Within r2SCAN meta-GGA, tetragonal BeHgSe2 [P-4m2, #115] is found to have a maximum piezoelectric energy-harvesting figure of merit (FOM) of 1.1 GPa.

Within r2SCAN+rVV10 and r2SCAN, C6H15NO8 [P21] is found to have a maximum piezoelectric energy-harvesting figure of merit (FOM) of 0.37 GPa.

tetragonal O8SiZr3 [I-42m, #121] was studied in r2SCAN meta-GGA, where its maximum piezoelectric energy-harvesting figure of merit (FOM) equals 162 GPa.

Within r2SCAN meta-GGA, trigonal O9Pb3TiZr2 [P3m1, #156] is found to have a maximum piezoelectric energy-harvesting figure of merit (FOM) of 97.3 GPa.